WBS4 in P1, (001) surface / HSE06, as a correction to r2SCAN+rVV10 / ionization energy (HSE06): 5.92 eV / EA (HSE06): 3.43 eV
TiWC2 in P63/mmc, #194, (10-10)-oriented surface / r2SCAN / workfunction: 4.16 eV
α-Al2O3 in R-3c / a fit to the RPA's screening (on r2SCAN's bands) / inverse screening length: 1.52 Å⁻¹
KCu3S2 in Fd-3m, #227 / r2SCAN+rVV10 / magnetization M: 0.00 Bohr magnetons per atom